First-principles data

* non-polar orthorhombic (Pbcn) HfO2 with La on 6.25% of the cation sites and compensating vacancies on 1.56% of the O sites, with the dopants filling adjacent cation planes in turn, normal to the polar phase's b axis, variable-cell relaxation to zero stress, Hf₃₀La₂O₆₃ supercell: r²SCAN+rVV10 mean atomic charge of La from Bader analysis 2.17 e, mean atomic charge of Hf from Bader analysis 2.73 e, mean atomic charge of O from Bader analysis -1.37 e
* o-HfO₂ (Pca21) with 12.5 cation % La filled layer by layer into adjacent cation planes stacked along [001] and compensating vacancies at 3.12% of the O positions, variable-cell relaxation to zero stress, Hf₂₈La₄O₆₂ supercell: r²SCAN+rVV10 (remark: the polar phase is strongly distorted) mean atomic charge of La from Bader analysis 2.14 e, mean atomic charge of Hf from Bader analysis 2.72 e, mean atomic charge of O from Bader analysis -1.37 e